Within DFT-PBEsol, a (10-10) slab of BaRh2Sn (#194) (3.9 Å film) is found to have a density of electronic states g(E) within roughly 0.2 eV on either side of the Fermi level of 1.070 states/eV per atom.

Within r2SCAN+rVV10, a (100) slab of PtNi3 (#139) (9.0 Å film) is found to have a density of electronic states g(E) within roughly 0.2 eV on either side of the Fermi level of 1.141 states/eV per atom, a spin polarization ratio near the Fermi energy of -78.84 % and a largest atomic spin magnetic moment of 0.955 μ_B.

Within DFT-PBEsol, TaSiC2 (#8) is found to have a density of electronic states g(E) within roughly 0.2 eV on either side of the Fermi level of 0.336 states/eV per atom.

A freestanding sheet of PtPdTe3Se (#156) (1 layer) was studied in MS-B86bl (remark: doubtful), where its density of electronic states g(E) within roughly 0.2 eV on either side of the Fermi level equals 0.617 states/eV per atom.

Within DFT-PBEsol, a (001) slab of Pd8Al (#139) (7.7 Å film) is found to have a density of electronic states g(E) within roughly 0.2 eV on either side of the Fermi level of 1.183 states/eV per atom.

Within DFT-r2SCAN, a (10-10) slab of Sc2BiSe (#166) (5.7 Å film) is found to have a density of electronic states g(E) within roughly 0.2 eV on either side of the Fermi level of 0.588 states/eV per atom.

A (0001) slab of Pd3Cu (#194) (8.9 Å film) was studied in rMS-RPBEl, where its density of electronic states g(E) within roughly 0.2 eV on either side of the Fermi level equals 1.151 states/eV per atom.

The (010) surface of Au4CuGa (Cmmm) (10.9 Å film) was studied in vdW-DF-C09, where its density of electronic states g(E) within roughly 0.2 eV on either side of the Fermi level equals 0.336 states/eV per atom.

Within DFT-r2SCAN, a (101) slab of Ru4CuAl5 (#123) (11.8 Å film) is found to have a density of electronic states g(E) within roughly 0.2 eV on either side of the Fermi level of 0.582 states/eV per atom.

A (101) slab of CaNi2Cu4 (#139) (11.3 Å film) was studied in HSE12, where its density of electronic states g(E) within roughly 0.2 eV on either side of the Fermi level equals 0.231 states/eV per atom.

Within r2SCAN+rVV10, the (100) surface of CrPtNi3 (C2/m) (6.3 Å film) (remark: doubtful) is found to have a density of electronic states g(E) within roughly 0.2 eV on either side of the Fermi level of 1.325 states/eV per atom.

A (110) slab of Ca5Mg (#123) (11.1 Å film) was studied in rMS-RPBEl (remark: doubtful), where its density of electronic states g(E) within roughly 0.2 eV on either side of the Fermi level equals 0.941 states/eV per atom.

Within DFT-HSE06, the (100) surface of CaPt3Si (I4mm) (6.0 Å film) is found to have a density of electronic states g(E) within roughly 0.2 eV on either side of the Fermi level of 0.241 states/eV per atom.

Within DFT-r2SCAN, a (100) slab of Sc5GeSe5 (#12) (17.1 Å film) is found to have a density of electronic states g(E) within roughly 0.2 eV on either side of the Fermi level of 0.347 states/eV per atom.

A (100) slab of Ti3Ru (#71) (9.2 Å film) was studied in SG4, where its density of electronic states g(E) within roughly 0.2 eV on either side of the Fermi level equals 1.381 states/eV per atom.

A (11-20) slab of Sc2TeSe (#166) (13.8 Å film) was studied in HISS, where its density of electronic states g(E) within roughly 0.2 eV on either side of the Fermi level equals 0.364 states/eV per atom.

A (11-20) slab of SrAs (#187) (12.0 Å film) was studied in DFT-PBEsol (remark: doubtful), where its density of electronic states g(E) within roughly 0.2 eV on either side of the Fermi level equals 0.332 states/eV per atom.

The (010) surface of W2Si3Ge (Amm2) (4.6 Å film) was studied in DFT-PBEsol (remark: doubtful), where its density of electronic states g(E) within roughly 0.2 eV on either side of the Fermi level equals 0.844 states/eV per atom.

Within DFT-r2SCAN, a (0001)-oriented slab of Rh2Co (about 13 Å thick ({111} on the underlying cubic axes), with Ag for the outermost Rh) is found to have a density of electronic states g(E) within roughly 0.2 eV on either side of the Fermi level of 0.827 states/eV per atom, a spin polarization ratio near the Fermi energy of -56.39 % and a largest atomic spin magnetic moment of 2.094 μ_B.

Within DFT (LDA), a (100) slab of YCoSn (#62) (14.4 Å film) is found to have a density of electronic states g(E) within roughly 0.2 eV on either side of the Fermi level of 0.783 states/eV per atom.

Within DFT-HSE06, a (11-20) slab of AuCu5Sn6 (#148) (3.6 Å film) is found to have a density of electronic states g(E) within roughly 0.2 eV on either side of the Fermi level of 0.470 states/eV per atom.

Within DFT-r2SCAN, a (110) slab of Mn3Fe3Ni4 (#123) (5.2 Å film) is found to have a density of electronic states g(E) within roughly 0.2 eV on either side of the Fermi level of 0.734 states/eV per atom, a spin polarization ratio near the Fermi energy of -58.01 % and a largest atomic spin magnetic moment of 4.021 μ_B.

Within DFT-HSE06, a (11-20) slab of Co4PdNi (#187) (3.8 Å film) is found to have a density of electronic states g(E) within roughly 0.2 eV on either side of the Fermi level of 0.276 states/eV per atom, a spin polarization ratio near the Fermi energy of -17.59 % and a largest atomic spin magnetic moment of 2.212 μ_B.

A (110) slab of YAg2Al (#225) (9.5 Å film) was studied in DFT (LDA), where its density of electronic states g(E) within roughly 0.2 eV on either side of the Fermi level equals 0.572 states/eV per atom.